First-principles data

DFT (r2SCAN) gives Mn2Zn2N [P4/mmm] (on the lattice of Mn2Cu2N) a density of states within about 0.2 eV of the Fermi level of 0.433 states/eV per atom, a spin polarisation near the Fermi level of -8.28 % and a largest spin moment on one atom of 3.597 μB.